Calculated properties

We ran WC on a (100)-oriented surface of SnSi₂ (space group I4₁/amd) (H-terminated 4.1 Å slab) and found that its ionization energy is 4.71 eV.

When a Mg-on-Al substitution in InAlN₂ (space group P3m1) (1 of 9 replaced) is calculated with DFT (r2SCAN), the substitution energy is 2.35 eV.

When a (110)-oriented surface of zinc-blende gallium phosphide (space group F-43m) (t_film = 7.7 Å) is calculated with HSE06@PBE, the calculated band gap is 1.86 eV. Experimentally, bulk GaP (zincblende, F-43m) has a band gap of 2.25 eV (indirect).

When a (10-10)-oriented surface of indium bismuthide (InBi) (space group P6₃/mmc) (t_film = 7.2 Å) is calculated with PBE+D3(BJ), the work function is 4.11 eV.

We ran SCAN on a sheet of TiCl3 and found that its ionization energy is 5.77 eV.

When a neutral Si vacancy (next to 1 Mo, 5 Si and 4 W) in W2MoSi6 (space group Fmmm) (27-atom cell, from the pure elements) is calculated with DFT-PBEsol (remark: doubtful: it includes the strain energy of another functional's geometry), the formation energy is 3.20 eV.

When a Sn-on-Ge substitution in Si₇Ge (space group P-43m) (1 of 4 replaced) is calculated with WC (remark: doubtful: it includes the strain energy of another functional's geometry), the substitution energy is 0.49 eV.

We ran revPBE on a (001)-oriented surface of B20 RuGe (space group P2₁3) (t_film = 7.2 Å) (remark: doubtful: it includes the strain energy of another functional's geometry) and found that its surface energy is 1.48 J/m2.

When a (010)-oriented surface of In₃Sn (space group Cm) (t_film = 8.3 Å) is calculated with r2SCAN+D3(BJ)+SOC, the work function is 4.24 eV.

We ran DFT (r2SCAN) on a Mo-on-Ta substitution in Li₂TaSbO₆ (space group R3) (1 of 4 replaced) and found that its calculated widest gap near the Fermi level is 2.568 eV and its calculated gap between filled and empty levels is 0.000 eV.

We ran PBE0@PBE on a neutral Si-on-Ge antisite in GeSi2N4 (space group Imma) (28-atom cell) and found that its calculated widest gap near the Fermi level is 4.105 eV and its calculated gap between filled and empty levels is 4.105 eV.

When In₃Ga₃Al₂N₈ (space group Pm) is calculated with GFN1-xTB (tight binding), the volume is 14.2 Å³/atom.

When the neutral B vacancy (site 1 of 2) in FeCoB₂ (space group Pmn2₁) (32-atom cell, μ_i = μ_i(pure element)) is calculated with PET-OMat-S (machine-learned potential), the formation energy is 1.15 eV.

We ran DFT (LDA) on a (110)-oriented surface of Ni₃Sn₄ (space group C2/m) (t_film = 7.8 Å) (remark: doubtful: it includes the strain energy of another functional's geometry) and found that its surface energy is 1.36 J/m2.

We ran DFT (LDA) on InAg2Sb (space group Pmm2) and found that its density is 9.189 g/cm³, its mean distance to the nearest neighbour is 2.861 Å, its lattice constant a is 3.374 Å, its lattice constant b is 5.068 Å, its lattice constant c is 4.780 Å and its mean distance from Ag to its 12 nearest neighbours is 3.082 Å.

When TiIrO₃ (space group R3c) is calculated with MACE-MPA-0 (machine-learned potential), the bulk modulus is 265 GPa.

We ran DFT-PBEsol on Hg₂STe (space group R3m) and found that its density of states within about 0.2 eV of the Fermi level is 0.069 states/eV per atom.

When In₄SnGeSi₂O₁₄ (space group Cm) is calculated with LAK (remark: doubtful: it includes the strain energy of another functional's geometry), the formation energy is -2.26 eV/atom.

We ran DFT-PBE on a (11-20)-oriented surface of CdHgSSe (space group P3m1) (t_film = 4.3 Å) and found that its surface energy is 0.14 J/m2.

When a (110)-oriented surface of RuIr (space group P4/mmm) (t_film = 9.5 Å) is calculated with DFT-PBEsol, the surface energy is 3.53 J/m2.

When the neutral Ti vacancy (site 2 of 3) in Ti₄Pt₄Ge₃Si (space group Amm2) (24-atom cell, μ_i = μ_i(pure element)) is calculated with DFT (r2SCAN) (remark: doubtful: it includes the strain energy of another functional's geometry), the formation energy is 4.43 eV.

We ran DFT-PBE on ZrHf₂TiN₄ (space group Cm) and found that its density of states within about 0.4 eV of the Fermi level is 0.364 states/eV per atom and its energy of mixing from ZrTi3N4 and ZrHf3N4 in the C2/m structure is -5.103 meV/atom.

We ran DFT (r2SCAN) on magnesium (Mg) (space group Fm-3m) and found that its density of states within about 0.4 eV of the Fermi level is 0.428 states/eV per atom.

When an O-on-N substitution in TiMoN₂ (space group P-3m1) (1 of 18 replaced) is calculated with DFT-PBEsol, the density of states within about 0.4 eV of the Fermi level is 0.310 states/eV per atom.

We ran r2SCAN+rVV10 on Hf2S3Se (space group Cm) and found that its hole mass (harmonic mean over directions) is 0.407 m_e.

When a Sb-on-S substitution in TaMoS₂Se₂ (space group P-6m2) (1 in every 8, with -3% equibiaxial strain parallel to (0001) in the ordered crystal's frame) is calculated with PET-OMat-S (machine-learned potential) (remark: doubtful: it includes the strain energy of another functional's geometry), the substitution energy is 1.89 eV.

We ran DFT-PBEsol on NbWGe2Si2 (space group Amm2) and found that its calculated band gap is 0.00 eV.

When LiGd₃Ag₄ (space group Im-3m) is calculated with DFT-PBEsol, the formation energy is -0.21 eV/atom.

We ran TPSS on Cd substituting for Ga in GaAlAsSb (space group Pmm2) (1 in 8) and found that its calculated widest gap near the Fermi level is 0.228 eV and its calculated gap between filled and empty levels is 0.000 eV.

When Al₃BP₄ (space group P-43m) is calculated with DFT-PBEsol, the calculated band gap is 0.99 eV.

When an In-on-Ti substitution in ScTiN₂ (space group Pmmn) (1 of 8 replaced) is calculated with DFT-PBE, the lattice constant a is 3.105 Å, the lattice constant b is 4.422 Å, the lattice constant c is 6.232 Å, the mean distance from the doped site to its 6 nearest neighbours is 2.260 Å and the change in volume per atom is 2.298 %.

We ran DFT-PBE on lithium indium oxide (LiInO₂) (space group I4₁/amd) (remark: doubtful: it includes the strain energy of another functional's geometry) and found that its formation energy is -1.68 eV/atom.